Simulation summary

Formula; Space group; Method; Result
V₃GeC; Cmcm, No. 63; r2SCAN; "elastic constant (C44) 71.9 GPa; elastic constant (C55) 134 GPa; elastic constant (C66) 166 GPa"
Sr₂RhIr₃Ga₄; P4̄m2, No. 115; r2SCAN; "elastic constant (C11) 176 GPa; elastic constant (C12) 77.6 GPa; elastic constant (C13) 102 GPa; elastic constant (C33) 168 GPa; elastic constant (C44) 41.4 GPa; elastic constant (C66) 40.1 GPa"
Sr₂Ag₂ZrS₅; C2/m, No. 12; r2SCAN; "elastic constant (C44) 33.7 GPa; elastic constant (C55) 33.3 GPa; elastic constant (C66) 31.3 GPa; elastic constant (C15) -3.5 GPa; elastic constant (C25) -3.5 GPa; elastic constant (C35) 4.4 GPa"
WMnNi₂; I4/mmm, No. 139; r2SCAN; "elastic constant (C11) 275 GPa; elastic constant (C12) 193 GPa; elastic constant (C13) 169 GPa; elastic constant (C33) 376 GPa; elastic constant (C44) 154 GPa; elastic constant (C66) 156 GPa"
CrSnMoO₆; P4₂nm, No. 102; r2SCAN+U; "elastic constant (C11) 292 GPa; elastic constant (C12) 196 GPa; elastic constant (C13) 162 GPa; elastic constant (C33) 453 GPa; elastic constant (C44) 118 GPa; elastic constant (C66) 217 GPa"
Mg₅RhPt₆; Immm, No. 71; r2SCAN; "elastic constant (C11) 230 GPa; elastic constant (C12) 127 GPa; elastic constant (C13) 123 GPa; elastic constant (C22) 199 GPa; elastic constant (C23) 129 GPa; elastic constant (C33) 220 GPa"
CaPd₂PtB; P4mm, No. 99; r2SCAN; "elastic constant (C11) 199 GPa; elastic constant (C12) 113 GPa; elastic constant (C13) 118 GPa; elastic constant (C33) 188 GPa; elastic constant (C44) 19.4 GPa; elastic constant (C66) 77.7 GPa"
ordered Na₀.₅Li₀.₅BNH₅; P1̄, No. 2; r2SCAN+rVV10; "elastic constant (C11) 27.9 GPa; elastic constant (C12) 11.6 GPa; elastic constant (C13) 12.4 GPa; elastic constant (C22) 25.4 GPa; elastic constant (C23) 15.9 GPa; elastic constant (C33) 44.1 GPa"
Y₂NiRuAl; Imm2, No. 44; r2SCAN; "elastic constant (C11) 162 GPa; elastic constant (C12) 90.3 GPa; elastic constant (C13) 86.1 GPa; elastic constant (C22) 148 GPa; elastic constant (C23) 62.5 GPa; elastic constant (C33) 154 GPa"
SnB₄S₇; Pmn2₁, No. 31; r2SCAN; "elastic constant (C44) 42.0 GPa; elastic constant (C55) 51.0 GPa; elastic constant (C66) 59.1 GPa"
MgHgSe2; C2/m; r2SCAN+rVV10; "elastic constant (C11) 66.2 GPa; elastic constant (C12) 20.7 GPa; elastic constant (C13) 38.5 GPa; elastic constant (C22) 74.5 GPa; elastic constant (C23) 15.3 GPa; elastic constant (C33) 95.1 GPa"
Ba6RhAg; R-3; r2SCAN; "elastic constant (C11) 21.1 GPa; elastic constant (C12) 7.7 GPa; elastic constant (C13) 6.4 GPa; elastic constant (C33) 25.6 GPa; elastic constant (C44) 5.1 GPa; elastic constant (C14) -1.3 GPa"